CaZn3O4 in Pm-3m; r²SCAN (remark: doubtful: it includes the strain energy of another functional's geometry); energy of mixing from CaO and ZnO in the Fm-3m structure 96.70 meV/atom
CaZnO2 in P4/mmm; r²SCAN (remark: doubtful: it includes the strain energy of another functional's geometry); energy of mixing from CaO and ZnO in the Fm-3m structure 115.1 meV/atom